We ran ωB97X-D3(BJ) on the gas-phase oxidative addition Ru(CH3)Cp(CO) + SiH2Cl2 → Ru(SiH2Cl)(CH3)CpCl(CO) and found that its first reactant's Hirshfeld charge on ruthenium is 0.32 e, its internuclear distance of the reacting Si–Cl bond in the second reactant is 2.04 Å, its Mayer bond order of the second reactant's reacting silicon–chlorine bond is 1.18 and its Hirshfeld charge at the Si center of the second reactant is 0.35 e.
When 5-atom Mo nucleus on a Cu(111) substrate (putative global minimum, unreacted with the surface) is calculated with PBEsol (remark: the same calculation in r2SCAN+rVV10 missed its lab check), the binding energy per atom relative to isolated adatoms (positive = bound) is 2.20 eV, the energy required to detach a single atom from the cluster onto the bare surface as an isolated adatom is 2.19 eV, the excess energy per atom relative to the bulk metal is 2.05 eV, the cohesive energy per atom of the adsorbed cluster, including its bonding to the surface, vs. free atoms (positive = bound) is 5.07 eV and the energy to split into supported clusters of 3 and 2 atoms is 1.38 eV.
We ran HSE06 ΔSCF on r2SCAN+rVV10 geometries on a C atom (in C3H9Si; bonded to 3 H and Si; one of 3 alike) of the adsorbed product of the step Si-H* + SiMe3(NMe2) → Si-SiMe3* + HNMe2 on H–Si(111) (one Si–H bond per top-layer atom) (0.87 nm⁻² coverage) (remark: its lab check passed, but had no case like this; the product may have lower forms) and found that its binding energy Eb of the carbon 1s level with respect to the vacuum level of the surface without adsorbates (calibrated to one measured line) is 288.73 eV.
We ran optB88-vdW//rev-vdW-DF2 on CH3C(CH2)N(a) → CH3C(CH)N(a) + H(a) on the Co(0001) facet (remark: not checked against measurements) and found that its surface reaction energy ΔE, each adsorbate in its own cell is 0.02 eV.
We ran HISS on the F_O defect in a-Ga-Zn-O (Ga/Zn = 5/1) (O site, d(Ga–O) = 1.83, 1.86, 1.93 Å in the defect-free cell) (remark: a learned potential made the glass; not checked against measurements; one site in one model; the ion has left its site, so it's more like an interstitial near a neutral vacancy) and found that its (-/+) charge transition level below the CBM is 0.20 eV.
We ran ωB97X-D3(BJ) on gaseous Rh(allyl)(CO)3 (name: (allyl)tricarbonylrhodium) and found that its zero-point energy correction is 2.613 eV.
We ran transition-state theory on rev-vdW-DF2//r2SCAN+rVV10 on the reaction O-H* + WCl5 → O-WCl4* + HCl on amorphous HfO2 surface with an OH density of 6.7 nm⁻² (supercell area 1.19 nm², p_gas = 10 Pa) (remark: this method missed its lab check on sticking probabilities; a higher saddle may lie on the way; includes a rearrangement of the surface; one patch of a glass that a learned potential made; other bonds change too; the saddle may be that of another motion; with estimated vibrations) and found that its log10 of the net turnover frequency in s⁻¹ at 150 °C, neglecting competing reactions is 2.8, its log10 of the net turnover frequency in s⁻¹ at 250 °C, neglecting competing reactions is 4.0, its log10 of the net turnover frequency in s⁻¹ at 350 °C, neglecting competing reactions is 4.0 and its log10 of the net turnover frequency in s⁻¹ at 450 °C, neglecting competing reactions is 4.0.
We ran PBEsol on rescaled r2SCAN geometries on a substrate-free layer, 0.61 nm thick, parallel to the (100) plane of ScAl3 (Pm-3m) (3 atomic planes, top and bottom surfaces terminated by aluminum) (remark: not checked against measurements) and found that its energy per atom relative to the bulk crystal at 0 K (excess atoms referenced to Al metal) is 0.489 eV/atom and its excess energy normalised by nominal surface area (T = 0 K, extra atoms referred to aluminum metal) is 1.42 J/m².
When the (11-20) surface of VSi2 (P6222) (outer planes as cut: VSi2/V2Si2/Si2/VSi2 at depths of 0.0/1.1/1.2/2.3 Å) is calculated with optB88-vdW//rev-vdW-DF2 (remark: not checked against measurements), the workfunction is 4.55 eV. When VSi2 (P6222) is measured, the work function is 3.2 eV (298 K).
When w-AlN:Sc with Sc at 25% of cation sites ((0001) thin film under -2% biaxial strain, one quasirandom Al36Sc12N48 supercell, monodomain state) is calculated with LDA (remark: not checked against measurements), the C11 is 347 GPa, the C12 is 172 GPa, the C13 is 141 GPa, the C33 is 287 GPa and the C44 is 89 GPa.
We ran PBE0-D3(BJ)//ωB97X-D3(BJ) on dissociative electron capture by gaseous S3 to give S2 + S⁻ (parent molecule: trisulfur) (remark: not checked against measurements) and found that its minimum energy thermochemically required for the reaction at 0 K is 0.50 eV.
When an O atom (bonded to 1 In and 2 Ga at 1.84 to 2.11 Å) in low-density amorphous InGaZnO4 (4.75 g/cm³) (melt-quench model no. 2, without defects) is calculated with HSE06 on r2SCAN geometries (remark: such values missed their lab check; a learned potential made the glass), the ¹⁷O NMR quadrupolar coupling parameter C_Q is 5.10 MHz.